First-principles data

a shorted capacitor of polar (Pca21) ZrO2 (001) between N-ended ZrN(111) electrodes, 8 cation planes thick, rock-salt ZrN strained to fit the film, single domain, polarization counted from cubic fluorite, planes counted from the interface that the polarization points away from by r²SCAN+rVV10 (remark: not checked against measurements; the electrode is strained by up to 6.2%; an electrode reconstructed; an interface reacted) → out-of-plane polar cation–anion displacement in cation layer 2 0.26 Å, out-of-plane polar cation–anion displacement in cation layer 3 0.25 Å, out-of-plane polar cation–anion displacement in cation layer 4 0.25 Å, out-of-plane polar cation–anion displacement in cation layer 5 0.26 Å, out-of-plane polar cation–anion displacement in cation layer 6 0.26 Å, out-of-plane polar cation–anion displacement in cation layer 7 0.22 Å
orthorhombic (Pca2_1) ZrO2(001) ferroelectric capacitor with Mo(110) electrodes at zero bias, 8 cation planes thick, bcc Mo strained to fit the film, abrupt single-domain model, polarization counted from cubic fluorite, with 1/2 H added for each outermost cation at its top interface, polarized toward the top interface, planes counted from the interface that the polarization points away from by r²SCAN+rVV10 (remark: not checked against measurements) → out-of-plane polar cation–anion displacement in cation layer 2 0.27 Å, out-of-plane polar cation–anion displacement in cation layer 3 0.28 Å, out-of-plane polar cation–anion displacement in cation layer 4 0.28 Å, out-of-plane polar cation–anion displacement in cation layer 5 0.29 Å, out-of-plane polar cation–anion displacement in cation layer 6 0.29 Å, out-of-plane polar cation–anion displacement in cation layer 7 0.29 Å